compound, space group, case, method, remark, surface energy σ [J/m²]
(101) MgSc2Ge2 surface, No. 127, 12.0 Å film, r2SCAN+D3(BJ)-ATM, -, 1.8
Au2GaTe3, Cc, "(010) surface, 13.1 Å film", WC, doubtful: it includes the strain energy of another functional's geometry, 0.4
WMo, Fd-3m, "(111) surface, 3.6 Å film", PBEsol, -, 3.8
Mg4La2PtPd, Amm2, "(010) surface, 8.5 Å film", r2SCAN, -, 1.0
(010) ZrInSb2 surface, No. 38, 4.0 Å film, SCAN+rVV10, doubtful: it includes the strain energy of another functional's geometry, 0.9
(110) CsCl-type OsAl surface, -, 12.7 Å film, HSE06, doubtful: it includes the strain energy of another functional's geometry, 2.7
(11-20) CoPt2Ni4 surface, No. 160, 6.5 Å film, SevenNet-l3i5 (machine-learned potential), -, 2.1
(010) ordered Cd0.2Zn0.8Se0.6Te0.4 surface, No. 44, 6.3 Å film, r2SCAN, doubtful: it includes the strain energy of another functional's geometry, 0.4
(10-10) TiTaAl surface, No. 194, 3.9 Å film, PBEsol, -, 2.5
(100) BaRh2Zn2 surface, No. 139, 4.5 Å film, r2SCAN+SOC, doubtful: it includes the strain energy of another functional's geometry, 1.0
Ca3WN3, P63/m, "(0001) surface, 7.5 Å film", r2SCAN, doubtful: the reference from which the result counts may be unsound, 0.7
Ba2TiMnSe6, P-3m1, "(10-10) surface, 12.0 Å film", HSE06, not the ground state; doubtful: it includes the strain energy of another functional's geometry, 0.2
(11-20) AuCu5Sn6 surface, No. 162, 10.8 Å film, HISS, doubtful: it includes the strain energy of another functional's geometry, 0.8
(110) ordered Ga0.2Al0.8N surface, No. 87, 13.7 Å film, LDA, doubtful: it includes the strain energy of another functional's geometry, 2.4
(11-20) FrKI2 surface, No. 166, 13.0 Å film, HISS, doubtful: it includes the strain energy of another functional's geometry, 0.2
(001) WIr8 surface, No. 139, 5.8 Å film, r2SCAN, -, 3.5